DFT results

amorphous-phase InGaZnO4, Ga atom (bonded to 4 O; 3.37 Å from the defect) at interstitial H (charge +1; as a hydroxyl; nearest metals Ga at 2.4 Å, Zn at 2.5 Å, In at 2.7 Å, Ga at 2.8 Å and In at 3.1 Å); LAK on r2SCAN geometries (remark: such values missed their lab check; a learned potential made the glass); ⁷¹Ga NMR quadrupolar coupling parameter C_Q: 28.9 MHz